Computed values

Sn<sub>2</sub>PbC (I-42d, tetragonal) | HSE06 hybrid DFT | formation energy from the elements: 0.72 eV per atom
Ca<sub>2</sub>Co<sub>4</sub>B<sub>4</sub>ON (Cmmm, orthorhombic) | WC (remark: doubtful: it includes the strain energy of another functional's geometry) | formation energy from the elements: -0.86 eV per atom
CaMg<sub>2</sub>Zn<sub>3</sub> (P4/mmm, tetragonal) | GGA-PBEsol | formation energy from the elements: -0.12 eV per atom
Zr<sub>3</sub>IrZnNiAl<sub>3</sub> (P-6, hexagonal) | GGA-PBEsol | formation energy from the elements: -0.71 eV per atom
Cu<sub>3</sub>Al<sub>2</sub> (I4/mmm, tetragonal) | r2SCAN-L (remark: doubtful: it includes the strain energy of another functional's geometry) | formation energy from the elements: -0.19 eV per atom; vs experiment: Cu3Al2 (phase not stated): formation enthalpy = -26.2 kcal/mol, or -0.227 eV/atom (298 K)
ScBiS<sub>3</sub> (R3c, rhombohedral) | PET-OMat-S (machine-learned potential) | formation energy from the elements: -1.10 eV per atom
TiZrV<sub>2</sub>Si<sub>2</sub> (I4mm, tetragonal) | N12 | formation energy from the elements: -0.88 eV per atom
W<sub>3</sub>HfSe<sub>4</sub>Te<sub>4</sub> (Pmm2, orthorhombic) | r2SCAN meta-GGA (remark: doubtful: it includes the strain energy of another functional's geometry) | formation energy from the elements: -0.48 eV per atom
MgHfCuZn (F-43m, cubic) | WC | formation energy from the elements: -0.17 eV per atom
NbMoN<sub>2</sub> (Pnnm, orthorhombic) | optB88-vdW (remark: doubtful: it includes the strain energy of another functional's geometry) | formation energy from the elements: -1.13 eV per atom
Ga<sub>4</sub>P<sub>3</sub>Sb (I-42m, tetragonal) | rev-vdW-DF2 (remark: doubtful: it includes the strain energy of another functional's geometry) | formation energy from the elements: -0.30 eV per atom
Ge2SO3 (Cm) | DFT-LDA (remark: doubtful: it includes the strain energy of another functional's geometry) | formation energy from the elements: -1.39 eV per atom
Pb2Sn2S3Se (Cm) | r2SCAN meta-GGA | formation energy from the elements: -0.54 eV per atom
RbLiMg<sub>3</sub>O<sub>4</sub> (Cm, monoclinic) | DFT-LDA | formation energy from the elements: -2.58 eV per atom
Pb<sub>2</sub>Zn<sub>3</sub>S<sub>3</sub>Se<sub>2</sub> (R3m, rhombohedral) | HSE06 hybrid DFT (remark: doubtful: it includes the strain energy of another functional's geometry) | formation energy from the elements: -0.63 eV per atom
MgYCu<sub>2</sub> (Fm-3m, cubic) | r2SCAN meta-GGA | formation energy from the elements: -0.19 eV per atom